DFT results

We ran RPBE on r2SCAN geometries on Cd diffusion via vacancies in W (tungsten) (space group Im-3m, no. 229) (on W's site, paired with a vacancy of W) (remark: the same calculation in r2SCAN missed its lab check on differences between solutes) and found that its activation energy of diffusion with equilibrium vacancies is 4.45 eV and its diffusion activation energy at constant vacancy concentration is 1.21 eV. We ran r2SCAN on a Zn atom (bonded to 3 O; to 4 O without the defect; 3.52 Å from the defect) at an O vacancy with one H 6.0 Å away (charge -1; as H on metal; the missing O was bonded to 1 In and 2 Ga; the metals nearest to the vacant site are In at 2.0 Å, Zn at 2.3 Å, Ga at 2.5 Å, Ga at 3.0 Å and In at 3.1 Å) in non-crystalline In–Ga–Zn oxide with [In]:[Ga]:[Zn] = 2:3:1 (remark: such values missed their lab check; a learned potential made the glass; it may ionize in a larger cell; metals trap two of the electrons, and in HSE06 such forms are almost never as stable as charge +1) and found that its ⁶⁷Zn quadrupolar coupling constant C_Q is 55.9 MHz and its asymmetry parameter η of the electric field gradient tensor is 0.21. When Sc$_\text{Al}$-Va$_\text{Al}$ in AlN (aluminum nitride) (charge 0, spin 3/2, about Cs symmetry, nucleus: N with 3 Al at 1.87 to 1.89 Å, with the most spin, mean of 2 alike) is calculated with PBEsol on HSE06 geometries, the ¹⁴N isotropic hyperfine coupling constant is 7.44 MHz, the nitrogen-14 anisotropic hyperfine parameter (A∥ − a)/2 is 9.84 MHz, the ¹⁴N nuclear quadrupole coupling constant is 4.23 MHz and the spin-up minus spin-down electron count in the atom's Voronoi cell is 0.665 electrons. We ran r2SCAN on N on S's site next to Se on S's site in 2H-MoS2 (space group P63/mmc) (2H polytype, at the measured lattice, charge 0, C1 symmetry, local vibrational mode: the 2nd highest of 4) and found that its isotopic shift in harmonic frequency on replacing the defect's ¹⁴N with ¹⁵N is -17.6 cm-1.